DFT results

GGA-PBE predicts that chalcopyrite CuBSe2 has an E_form of -0.11 eV per atom.